DFT results

Compound	Case	Theory	Remark	Mean initial-state O 1s binding-energy shift (relative to the same atoms without the defect) [eV]
low-density a-InGaZnO$_{4}$ model with ρ = 5.53 g·cm⁻³	12 O atoms (those within 4 Å of the defect) at an O vacancy holding one H (charge -1; as H on metal; the missing O was bonded to 1 Ga and 2 Zn; nearest metals Ga at 1.8 Å, Zn at 2.1 Å, Zn at 2.6 Å, In at 2.9 Å and Ga at 3.1 Å)	r2SCAN	not checked against measurements; a learned potential made the glass; the structure isn't a minimum in HSE06; it may ionize in a larger cell; metals trap two of the electrons, and in HSE06 such forms are almost never as stable as charge +1; includes a lasting rearrangement of the glass; without the cell's charged background, about 0.2 eV higher per unit of positive charge	0.03